{"compound": "missing oxygen atom near the interface of o-Hf₀.₅Zr₀.₅O₂(100) on a-Al₂O₃", "system": "interface 2, 5.8 Å deep in orthorhombic Hf₀.₅Zr₀.₅O₂, 2 bonds to Hf and 1 to Zr", "method": "HSE06", "remark": "one site in one model", "total spin magnetization in charge state +2 [μ_B]": 0.00, "shortest Zr-Hf distance across the vacancy in charge state +2 [angstrom]": 3.84}
{"compound": "bare monoclinic HfO2(001)", "system": "surface Hf atom (bonded to 5 O, and to O of the adsorbate; 0.8 Å below the adsorbate-free surface's top heavy atom) beside intact adsorbed N2O, coverage 0.95 per nm²", "method": "r2SCAN+rVV10", "remark": "the surface is metastable, as it has a lower form", "shortest Hf–O bond length [angstrom]": 2.01, "Hf-O bond length (max) [angstrom]": 2.28, "Hf–O bond length to the adsorbate [angstrom]": 2.26}
{"compound": "non-crystalline Ga-Zn oxide of metal composition Ga:Zn = 5:1", "system": "Ga atom (neighbours O at 1.87, 1.95, 2.00 and 2.02 Å; H at 1.69 Å; nearest metal Ga at 2.99 Å; 1.69 Å from the defect) at an O vacancy holding two H (charge 0; as two H on metals; the missing O was bonded to 2 Ga and 1 Zn; nearest metals Ga at 1.7 Å, Ga at 1.9 Å, Zn at 2.0 Å, Ga at 3.0 Å and Ga at 3.2 Å)", "method": "HSE06 on r2SCAN geometries", "remark": "such values missed their lab check; a learned potential made the glass", "NQCC C_Q for Ga-71 [MHz]": 18.1, "η (EFG)": 0.71}
{"compound": "amorphous 5:1:6 indium-gallium-zinc oxide", "system": "O atom (bonded to 3 In and 1 Ga; 3.58 Å from the defect) at interstitial H (charge +1; as a hydroxyl; nearest metals In at 2.6 Å, Zn at 2.7 Å, In at 2.8 Å, In at 2.8 Å and Ga at 2.9 Å)", "method": "r²SCAN", "remark": "such values missed their lab check; a learned potential made the glass", "¹⁷O quadrupole coupling constant (C_Q) [MHz]": 3.48, "η (EFG)": 0.59}
{"compound": "amorphous In-Zn oxide (In:Zn = 1:5)", "system": "Zn atom (bonded to 4 O; 3.56 Å from the defect) at interstitial H (charge -1; as a hydroxyl; nearest metals Zn at 2.4 Å, Zn at 2.4 Å, Zn at 2.6 Å, Zn at 2.8 Å and In at 2.9 Å)", "method": "r²SCAN", "remark": "such values missed their lab check; a learned potential made the glass; it may ionize in a larger cell; metals trap two of the electrons, and in HSE06 such forms are almost never as stable as charge +1", "⁶⁷Zn quadrupolar coupling constant C_Q [MHz]": 19.0, "η (EFG)": 0.83}
{"compound": "amorphous 10:1:1 indium-gallium-zinc oxide", "system": "In atom (bonded to 4 O; to 5 O without the defect; 2.76 Å from the defect) at interstitial H (charge +1; as a hydroxyl; nearest metals In at 2.6 Å, In at 2.6 Å, Zn at 2.7 Å, In at 2.8 Å and In at 3.3 Å)", "method": "LAK on r2SCAN geometries", "remark": "such values missed their lab check, which had only other elements; a learned potential made the glass", "quadrupole coupling constant C_Q of ¹¹⁵In [MHz]": -265}
{"compound": "amorphous Ga-Zn oxide (Ga:Zn = 2:1)", "system": "Zn atom (bonded to 4 O; 3.44 Å from the defect) at an O vacancy (charge 0; the missing O was bonded to 2 Ga and 1 Zn; nearest metals Ga at 1.6 Å, Zn at 1.8 Å, Ga at 2.3 Å, Ga at 2.5 Å and Zn at 3.4 Å)", "method": "HSE06 on r2SCAN geometries", "remark": "such values missed their lab check; a learned potential made the glass", "⁶⁷Zn quadrupolar coupling constant C_Q [MHz]": -25.1}
{"compound": "Zn₂SnO₄ (P₄₁₂₂) with In at 1.5×10²¹ cm⁻³ on 6.25% of Zn sites", "system": "neutral dopants periodically arranged on sites of symmetry 2 with 6-fold oxygen coordination, undoped lattice constants from r2SCAN, SOC omitted", "method": "HSE06 on r2SCAN geometries", "remark": "this method missed its lab check; another form is close in energy, and other methods may prefer it", "rigid-band blue shift of the absorption edge of the undoped host at the same electron density [eV]": 1.384, "optical effective mass of the undoped host in the rigid-band approximation at the same electron concentration [m_e]": 0.454, "unscreened ħω_p (undoped host, rigid bands, same electron concentration) [eV]": 2.17}